{"formula": "gaseous MoCp(CO)⁺", "case": "triplet, cation of: carbonyl(cyclopentadienyl)molybdenum", "xc": "ωB97X-D3(BJ)", "Hirshfeld partial charge on molybdenum [e]": 0.68, "Hirshfeld partial charge on the cyclopentadienyl (Cp) ligand [e]": 0.26, "sum of Hirshfeld atomic charges over the CO ligand [e]": 0.06, "Hirshfeld ρs(Mo)": 1.74, "integrated spin density on the cyclopentadienyl moiety (Hirshfeld partitioning)": 0.15, "Hirshfeld fragment spin population ρ_spin of the carbonyl ligand": 0.12}
{"formula": "gas-phase reaction SnMe3(hmds) → SnMe3 + hmds", "case": "hmds: bis(trimethylsilyl)amido", "xc": "PBE0-D3(BJ)", "remark": "not checked against measurements", "bond-breaking enthalpy at 298 K [kJ mol⁻¹]": 335.2, "reaction entropy at 298 K and 1 bar [J/(mol K)]": 221}
{"formula": "aqueous conversion of [Co(C6H4O2)(OH)(H2O)]⁻ (distorted tetrahedral, quartet, ligand bound by 2 phenolic O) to [Co(C6H5O2)(OH)2(H2O)]⁻ (tetrahedral, quartet, ligand bound by 1 phenolic O, protonated at phenolic O)", "case": "balanced by liquid water; ligand, in any protonation state: catecholate", "xc": "ωB97M-V/SMD//B3LYP-D4 with no outer waters", "remark": "not checked against measurements", "standard Gibbs energy change (ΔG°, 25 °C) [kJ mol⁻¹]": 30.6}
{"formula": "short-circuited TiN(111)/wz-Al0.67Sc0.33N(0001)/TiN(111) heterostructure with each electrode terminated by its N plane", "case": "8 cation planes thick, ordered alloy with zigzag chains of the rarer cation, rock-salt TiN strained to fit the film, abrupt single-domain model", "xc": "TASK on r2SCAN+rVV10 geometries", "remark": "the same calculation in HSE06 missed its lab check; the electrode is strained by up to 5.6%", "Φn (P pointing away from the interface) [eV]": 3.01, "n-type Schottky barrier with polarisation pointing towards the interface [eV]": 3.09, "EF − EV at the interface that the polarisation points away from [eV]": 0.91, "hole barrier Φh at the interface with positive bound polarization charge [eV]": 0.83}
{"formula": "slab model of the monoclinic HfO2 (010) surface (P21/c, free-standing, 6 cation layers)", "case": "with 1 HCl taken up on each face per 26 Å² cell", "xc": "r2SCAN+rVV10", "remark": "not checked against measurements; sensitive to the arrangement of H; the k-mesh can miss a band edge", "mean electron affinity χ of the two faces, referenced to the bulk conduction band minimum [eV]": 3.80}
{"formula": "bare Co(0001)", "case": "ordered monolayer of the alkyne C10H18 (R-C≡CH → RCC* + ½ H2, R = octyl)", "xc": "optB88-vdW on rev-vdW-DF2 geometries", "remark": "not checked against measurements; a small difference, which magnifies errors", "reaction energy ΔEr per molecule inserted into the monolayer (from 3.81 to 4.76 molecules/nm², negative if downhill) [eV]": -2.9, "reaction energy ΔEr per molecule inserted into the monolayer (from 4.76 to 5.44 molecules/nm², negative if downhill) [eV]": -1.9}
{"formula": "bare (0001)-oriented ruthenium surface", "case": "N atom (in C8H24N4Ta; bonded to 2 C and Ta; N-C 1.44 Å, N-Ta 2.07 Å) of reacted Ta(NMe2)5 (split into C8H24N4Ta (on Ru) and C2H6N (on Ru)), coverage 0.99 per nm²", "xc": "r2SCAN ΔSCF on r2SCAN+rVV10 geometries", "remark": "its lab check passed, but had no case like this; other products may be lower; the hole is probably overscreened in this small cell; a charge-transfer final state, so the main line may lie higher", "N 1s binding energy (referenced to the Fermi level, calibrated to one measured line) [eV]": 397.97}
{"formula": "gas-phase reaction CuCl2 → CuCl + Cl", "xc": "a collision-limit estimate on r2SCAN-D4//PBE0-D3(BJ)", "remark": "not checked against measurements", "upper-limit estimate of log10(k∞ / s⁻¹) at T = 200 °C": -17.9, "upper-limit estimate of log10(k∞ / s⁻¹) at T = 300 °C": -11.9, "upper-limit estimate of log10(k∞ / s⁻¹) at T = 400 °C": -7.7}